r2SCAN meta-GGA run on tetragonal BC3Sc3 (P4/mmm) finished: nearest neighbours (B–C) = 1.45 Å, nearest neighbours (Sc–C) = 2.17 Å